{"compound": "hydroxylated wurtzite ZnO(0001), with 5.6 bridging OH per nm²", "system": "surface Zn atom (bonded to 4 O; 1.3 Å below the adsorbate-free surface's top heavy atom; one of 3 alike) beside intact adsorbed SiH2I2, coverage 0.92 per nm²", "method": "r2SCAN ΔSCF on r2SCAN+rVV10 geometries", "remark": "its lab check passed, but had no case like this; the slab has an unscreened polarization field; the slab's own field lowers the top's lines by roughly 0.2 eV against the substrate's; its calibration, in a metal, may not carry over; at best metastable, as a reacted form is lower; a bond of the surface opens", "Zn 2p3/2 BE (vs. E_vac of the adsorbate-free surface, one-point calibration to experiment) [eV]": 1024.65}